First-principles data

Calculations on niobium monoxide (NbO) (#221) (r2SCAN structure) with r²SCAN + Boltzmann transport with a constant mean free path (remark: this method missed its lab check; the mean Hall coefficient's sign depends on the scattering that is assumed) yield an ordinary Hall coefficient R_0 in the weak-field limit at 295 K (negative for electron-like carriers) of -0.817 ×10⁻¹⁰ m³/C. With HSE06 + Boltzmann transport with a constant relaxation time, we obtain for LaRhSn (#189) (r2SCAN structure) (remark: the same calculation in r2SCAN missed its lab check on Hall coefficients for a constant mean free path) an ordinary Hall coefficient R_0 at 295 K in a weak field parallel to a (negative for electron-like carriers) of -2.23 ×10⁻¹⁰ m³/C, an ordinary weak-field Hall coefficient at 295 K with the field along the c axis (negative for electron-like carriers) of 7.66 ×10⁻¹⁰ m³/C and an ordinary Hall coefficient R_0 in the weak-field limit at 295 K, averaged over directions (negative for electron-like carriers) of 1.07 ×10⁻¹⁰ m³/C.